Simulation summary

* Li7Mg2Ga7O16 (space group P2/m): PBEsol ionisation energy of a hydrogen-like donor 28.88 meV, effective donor Bohr radius aD 15.6 Å, static permittivity εs in the screened Coulomb potential of a point charge 15.8
* tetragonal GeVSe (space group P4/nmm, tetragonal), NM calculation: r2SCAN volume 16.0 Å³ per atom
* cubic PbRh3C (space group Pm-3m, cubic): r2SCAN crystal density 12.29 g/cc, E_hull (compound itself excluded from the hull) 195 meV atom⁻¹, cohesion energy 5.21 eV atom⁻¹, DOS at the Fermi level 1.09 per eV per atom
* monoclinic Zn2K6O5 (space group C2/m, monoclinic): r2SCAN calculated energy gap 1.95 eV
* YBCl (space group P-3m1): r2SCAN+rVV10 calculated energy gap 0.00 eV
* orthorhombic SnRhCuS4 (space group Imma, orthorhombic): HSE06 calculated energy gap 1.56 eV
* tetragonal PtAcP (space group I41md, tetragonal), (112) facet: r2SCAN surface formation energy 0.91 J m⁻²
* strained Rh/Ni2/Co1/Re1 heterostructure (ε = −0.5%): PBEsol E_strain (magnet + cap) 1.56 J m⁻²
* Σ5(310) grain boundary in rhodium with segregated yttrium: VASP (PBEsol) solute segregation energy -2.42 eV per solute, segregation energy of the least favorably bound solute -2.42 eV, GB expansion 1.19 Å
* tetragonal RhTiSr (space group P4/nmm, tetragonal): r2SCAN calculated energy gap 0.00 eV
* monoclinic Zn4Cu5Ni2 (space group C2/m, monoclinic), (31-2) facet: RPBE (remark: relaxed again to a volume 8% larger than its try's) hydrogen adsorption energy calculated with the RPBE functional -0.34 eV, ΔE_CH3* (RPBE) 1.09 eV, RPBE adsorption energy of H relative to that of CH3 -1.43 eV
* rhombohedral Pd3Ba (space group R-3m, rhombohedral): r2SCAN (remark: the magnetic order is undecided) magnetic moment per atom 0.06 μB/atom